Computed values

rhombohedral BaGe2Mg2Zn2 in R-3m, substitutional Si impurity at the Ge site, 1 in 8
functional: r²SCAN
energy of substitution: 0.38 eV